DFT results

With rSCAN, we obtain for bcc Au a mean Fermi velocity ⟨v_F⟩ of 14.68 10⁵ m/s.

With GGA-PBEsol, we obtain for t-HfO₂ (-3% biaxial strain parallel to (001), zero out-of-plane strain) (remark: doubtful) an elastic strain energy of 43.10 meV per atom.

Calculations on ordered PbS₀.₂Te₀.₈ (I4/mmm) with GGA-PBE yield a cell length a of 4.583 angstrom, a unit-cell parameter c of 32.25 angstrom, a ρ_calc of 7.739 g/cm^3 and an average nearest-neighbor distance of 3.154 angstrom.

Calculations on ScTaCl₈ (P2) with PBE+D3(BJ) yield an E_form of -1.71 eV/atom.